DFT results

Sn3N4 (P31c, No. 159), neutral N vacancy (site 4 of 4), 28-atom host supercell, Sn-rich regime | PBEsol | formation energy 1.5 eV
zinc blende CdSe, (110) slab, 6.4 Å thick film | PBEsol | electron affinity 4.2 eV [experiment: CdSe (hexagonal, P63mc): electron affinity = 4.95 eV]
Pt2Ni3 (C2/m), (100) surface, 3.7 Å film | PBEsol (remark: doubtful: it includes the strain energy of another functional's geometry) | surface energy 2.8 J/m2
TiWSi4 (F222, No. 22), neutral W vacancy, 36-site supercell, all Δμ = 0 relative to the elemental phases | PBEsol (remark: doubtful: it includes the strain energy of another functional's geometry) | formation energy 2.7 eV
TiSiC2 (R3m, No. 160), (11-20) slab, 7.9 Å thick film | PBEsol | mean distance to the nearest neighbour 1.889 Å | distance between the film's outermost nuclei 6.585 Å | shortest distance between two atoms 1.806 Å
B20 CoGe (P213), (001) surface, 6.9 Å film | PBE (remark: doubtful) | surface energy 1.2 J/m2
CuPt-ordered In0.5Ga0.5Sb, (11-20) slab, 4.5 Å thick film | PBEsol | surface energy 0.4 J/m2
BaIn4 (I4/mmm, No. 139), (100) slab, 9.9 Å thick film | PBEsol | surface energy 0.6 J/m2
InAlSe3 (R3c) | HSE06@PBE | theoretical smallest direct gap 1.159 eV
TaMo (Cmmm, No. 65), (010) slab, 9.3 Å thick film | LDA | density of states within about 0.2 eV of the Fermi level 0.816 states/eV per atom
ThCr2Si2-type SrCo2P2 (I4/mmm, No. 139), (101) slab, 7.1 Å thick film | PBEsol | mean distance to the nearest neighbour 2.329 Å | distance between the film's outermost nuclei 6.013 Å | shortest distance between two atoms 2.107 Å
YSc2N3 (P2/m, No. 10), neutral N vacancy (site 2 of 4), 24-site supercell, all Δμ = 0 relative to the elemental phases | PET-MAD-S 1.6 (machine-learned potential) | formation energy 4.2 eV